Compound  Case  Functional  Remark  Result
gas-phase reaction SnCl3(NCO) → SnCl3 + NCO  -  a collision-limit estimate on ωB97M-V//PBE0-D3(BJ)  not checked against measurements  upper-limit estimate of log10(k∞ / s⁻¹) at T = 200 °C -19.3; upper-limit estimate of log10(k∞ / s⁻¹) at T = 300 °C -12.8; upper-limit estimate of log10(k∞ / s⁻¹) at T = 400 °C -8.2
amorphous GaZnO_x (Ga/Zn = 5/1)  Ga atom (with a share of the trapped electrons; neighbours O at 1.86, 1.95 and 1.96 Å; H at 1.90 Å; nearest metal Ga at 2.48 Å; 1.52 Å from the defect) at an O vacancy holding one H (charge -1; as H on metal; the missing O was bonded to 3 Ga; nearest metals Ga at 1.5 Å, Ga at 1.7 Å, Ga at 2.1 Å, Ga at 3.2 Å and Ga at 3.4 Å)  r2SCAN  not checked against measurements; a learned potential made the glass; metals trap two of the electrons, and in HSE06 such forms are almost never as stable as charge +1; without the cell's charged background, about 0.2 eV higher per unit of positive charge; with the core hole its sign may differ  initial-state Ga 1s binding energy relative to the average for gallium in the defect-free film -0.21 eV; initial-state Ga 1s core-level shift (CLS) from the same atom's binding energy in the pristine structure -0.11 eV
reaction of H3O⁺(aq) with the AlN model cluster Al(OH)2(H2O)-NHAl(OH)2(H2O) that hydrolyzes the Al–N bond  hydrolysis reaction, 3 additional explicit waters, etchant concentration 1 mol/L  ωB97M-V/C-PCM//B3LYP-D4  this method missed its lab check; the metal has fewer neighbors than in many solids, so may react far more easily than its film; the metal may hold too few waters; ωB97M-V's barriers on metals are below measured ones; forms with a further bridge, which can be much lower, were left out  Gibbs energy of activation at 25 °C taken as the largest increase from the reactants or any preceding minimum 52.5 kJ mol⁻¹; log10 of the pseudo-first-order Eyring rate constant per bond in s⁻¹ at 25 °C and 1 mol/L etchant 3.6
aqueous [Ga(CH5N)(H2O)5]³⁺  octahedral, singlet, ligand bound by 1 amine N; ligand, in any protonation state: methylamine  ωB97M-V/SMD//B3LYP-D4 with no outer waters  -  intrinsic atomic orbital (IAO) charge of the Ga atom 1.40 e; intrinsic atomic orbital charge on the methylamine ligand 0.35 e; mean IAO partial charge on the H₂O ligands 0.25 e; intrinsic atomic orbital (IAO) charge of the most positive hydrogen 0.457 e
short-circuited Pt/PbTiO3/Pt heterostructure (tetragonal P4mm film, all layers (001)-oriented)  17 cation planes thick, ending in PbO, fcc Pt strained to fit the film, abrupt single-domain model, with Sr in place of all the outermost cations at its top interface, polarized away from the top interface, planes counted from the interface that the polarization points away from  r2SCAN+rVV10  not checked against measurements  Fermi-level density of states of cation layer 7 8.5e-07 per eV per cation; Fermi-level density of states of cation layer 8 1e-06 per eV per cation; Fermi-level density of states of cation layer 9 1.5e-07 per eV per cation; Fermi-level density of states of cation layer 10 2.8e-06 per eV per cation; Fermi-level density of states of cation layer 11 2.4e-06 per eV per cation; Fermi-level density of states of cation layer 12 5.8e-05 per eV per cation
reaction TiF4* + SiH3* → TiF3* + SiH3F* on Si-terminated C49-TiSi2(021) (axes a < c < b)  -  harmonic transition-state theory on rev-vdW-DF2  this method missed its lab check on barriers; the surface itself rearranges; only an estimate, as no saddle converged; further bonds break past the saddle  log10 of the reverse rate constant in s⁻¹ at 300 °C, per site at unit coverages 6.9
gaseous SnMe2Cl2  name: dichlorodimethyltin  CCSD(T)//ωB97X-D3(BJ)  not checked against measurements  vertical ionization energy 10.53 eV; adiabatic ionisation energy 9.84 eV; electron affinity (adiabatic) 1.08 eV; VDE (anion) 2.83 eV
Ti–Br pair (neutral atoms, isolated)  lowest-energy state found, zero impact parameter, as a function of c.m. collision energy  scalar-relativistic PBE0  not checked against measurements  minimum internuclear distance at a collision energy of 1 eV 1.768 angstrom; minimum internuclear distance at a collision energy of 3 eV 1.696 angstrom; minimum internuclear distance at a collision energy of 10 eV 1.539 angstrom; minimum internuclear distance at a collision energy of 30 eV 1.324 angstrom; minimum internuclear distance at a collision energy of 100 eV 1.042 angstrom; minimum internuclear distance at a collision energy of 300 eV 0.794 angstrom